Simulation summary

Calculations on the reaction Sc(MeCp)3(g) + SiH4(g) → ScSi(s) + 3 cyclo[C(CH2)CHCHCHCH](g) + 7/2 H2(g) with ωB97M-V with measured sublimation enthalpies and rev-vdW-DF2's formation energy of the solid (remark: this method missed its lab check) yield a reaction enthalpy at 298 K of 5.35 eV. With ωB97M-V with measured sublimation enthalpies and rev-vdW-DF2's formation energy of the solid, we obtain for the reaction ScCp2Cl(g) + 19/4 [AlH(CH3)2]2(g) → Al3Sc(s) + 2 AlCp(g) + 7/2 Al(CH3)3(g) + AlCl(g) + 1/2 H2(g) + 17/2 CH4(g) (remark: this method missed its lab check) a reaction enthalpy at 298 K of 2.21 eV.